At the LDA (VWN) level, MoCrN2 (space group #194) (under biaxial strain of +3.6% in the (0001) plane) shows an electronic density of states near the Fermi level (within about 0.2 eV) of 0.673 states/eV per atom.
According to r²SCAN, SnSi2Ge3 (space group P3m1) (remark: doubtful) has an electronic density of states near the Fermi level (within about 0.2 eV) of 0.023 states/eV per atom.
According to r²SCAN, Ni3Si (space group Pm-3m) (remark: doubtful) has an electronic density of states near the Fermi level (within about 0.2 eV) of 0.468 states/eV per atom.
At the LDA level, antifluorite dirhodium phosphide shows an electronic density of states near the Fermi level (within about 0.2 eV) of 0.309 states/eV per atom and an average Fermi velocity of 8.783 10⁵ m/s.
At the r²SCAN level, a sheet of NbS2 shows an electronic density of states near the Fermi level (within about 0.2 eV) of 0.894 states/eV per atom.
According to WC, MnFeNi6 (space group P4/mmm) has an electronic density of states near the Fermi level (within about 0.2 eV) of 0.739 states/eV per atom, a spin polarization near E_F of -37.27 % and a largest local magnetic moment (spin contribution) of 3.286 μ_B.
At the GGA-PBEsol level, SnAl2SrO6 (space group #123) shows an electronic density of states near the Fermi level (within about 0.2 eV) of 0.234 states/eV per atom.
At the LDA level, TiPtS2Se2 (space group P-3m1) (+3% biaxial strain in the (0001) plane, other dimensions held) (remark: doubtful) shows an electronic density of states near the Fermi level (within about 0.2 eV) of 0.290 states/eV per atom.
At the r²SCAN level, a sheet of Hf3S2Se2Te2 (-0.5% biaxial strain in its plane) shows an electronic density of states near the Fermi level (within about 0.2 eV) of 0.120 states/eV per atom.
At the GGA-PBEsol level, MgAg2In (space group Fm-3m) shows an electronic density of states near the Fermi level (within about 0.2 eV) of 0.205 states/eV per atom and an average Fermi velocity of 14.12 10⁵ m/s.
At the r²SCAN level, a freestanding sheet of PtMoS2Te2 shows an electronic density of states near the Fermi level (within about 0.2 eV) of 0.663 states/eV per atom.
At the GGA-PBE level, Al2CoZr6 (space group #189) (+4.5% strain applied along the [11-20] axis) (remark: doubtful: the k-mesh, or the interpolation on it, may be too coarse) shows an electronic density of states near the Fermi level (within about 0.2 eV) of 1.132 states/eV per atom.